a single W adatom on graphene under 1.5% of biaxial tension / r2SCAN+rVV10 (remark: functionals disagree on its spin) / distance to the nearest C atom (at its lowest site) 2.37 Å / height above the clean surface's outermost atom (at its lowest site) 2.31 Å / Bader charge (at its lowest site) 0.41 e / magnitude of its Hirshfeld spin moment (at its lowest site) 4.95 μB